vdW-DF3-opt2 predicts that HfTe5 (Cmcm) has a total magnetic moment per atom of 0.00 Bohr magnetons per atom.
r²SCAN+rVV10 predicts that ZnInAsTe (R3m) has a total magnetic moment per atom of 0.00 Bohr magnetons per atom.
r²SCAN+U+rVV10 gives monoclinic CuC2H3PO3·H2O (P21/c, No. 14) (remark: the magnetic order is undecided) a total magnetic moment per atom of 0.00 Bohr magnetons per atom.
r2SCAN predicts that orthorhombic MnCoCuGe2 (Pmma, No. 51) has a total magnetic moment per atom of 0.00 Bohr magnetons per atom.
r2SCAN gives tetragonal Nb4O5 (P42/nmc, No. 137) a total magnetic moment per atom of 0.00 Bohr magnetons per atom.
PBEsol predicts that tetragonal LaFeSi (P4/nmm, No. 129) has a total magnetic moment per atom of 0.00 Bohr magnetons per atom.
r2SCAN gives SrMn2As2 (P-3m1) a total magnetic moment per atom of 0.00 Bohr magnetons per atom.
r²SCAN+rVV10 predicts that Hf2Fe3Si (P63/mmc) has a total magnetic moment per atom of 0.73 Bohr magnetons per atom.
r²SCAN+rVV10 gives Ni3IrTe8 (C2/m) a total magnetic moment per atom of 0.00 Bohr magnetons per atom.
r2SCAN gives cubic antiperovskite Ca3BiN a total magnetic moment per atom of 0.00 Bohr magnetons per atom.
r2SCAN gives monoclinic Ga3BN4 (Cm, No. 8) a total magnetic moment per atom of 0.00 Bohr magnetons per atom.
r2SCAN predicts that Zn2SeS (R3m) has a total magnetic moment per atom of 0.00 Bohr magnetons per atom.
r2SCAN gives tetragonal Fe3Pd4Cu (P4/mmm, No. 123) (remark: the magnetic order is undecided) a total magnetic moment per atom of 1.35 Bohr magnetons per atom.
In the lab, CsNiF3 (phase not stated) shows a saturation moment per atom of 0.12 μB (4.2 K, not the form ordering near 2.7 K). r²SCAN+U gives hexagonal caesium nickel fluoride (remark: the magnetic order is undecided) a total magnetic moment per atom of 0.40 Bohr magnetons per atom.
r2SCAN gives triclinic Lu4Zr3O12 (P-1, No. 2) a total magnetic moment per atom of 0.00 Bohr magnetons per atom.
r²SCAN+rVV10 predicts that CaY2Te4 (P2/m) has a total magnetic moment per atom of 0.00 Bohr magnetons per atom.